Calculations on Si: silicon with 3 Ag and 1 H added, structure beca3f with r²SCAN yield an energy from the start of -2.06 eV.

Calculations on HfO2: monoclinic HfO2 with 1 Ag, 2 N and 1 H added, and 3 O removed, structure 1dc69f with r²SCAN yield an energy from the start of -0.23 eV.